First-principles data

HSEsol run on ordered CdS₀.₃₇₅Se₀.₆₂₅ in P2/m finished: calculated lowest direct bandgap = 0.444 eV
B3LYP run on ordered Sn₀.₃₇₅Si₀.₆₂₅ in P-43m, +2.4% axial strain along [111] at fixed cross-section finished: calculated lowest direct bandgap = 1.686 eV